| Compound | Case | Theory | Remark | ΔBE(Ga 2p) relative to the Ga mean in the defect-free film [eV] |
|---|---|---|---|---|
| amorphous InGaZnO4 of low density (5.53 g/cm³) | Ga atom (neighbours O at 1.81, 1.84 and 1.89 Å; H at 1.63 Å; nearest metal Ga at 2.99 Å; 1.63 Å from the defect) at an O vacancy holding one H (charge +1; as H on metal; the missing O was bonded to 1 In, 1 Ga and 1 Zn; nearest metals Ga at 1.7 Å, Zn at 2.0 Å, In at 2.3 Å, Ga at 2.8 Å and Ga at 3.3 Å) | r2SCAN ΔSCF | not checked against measurements; a learned potential made the glass; includes a lasting rearrangement of the glass; without the cell's charged background, about 0.2 eV higher per unit of positive charge | 0.86 |